Calculated properties

omeiite (OsAs₂) by r2SCAN meta-GGA => frequency of the lowest Γ-point optical mode (negative values denote imaginary frequencies) 137.1 1/cm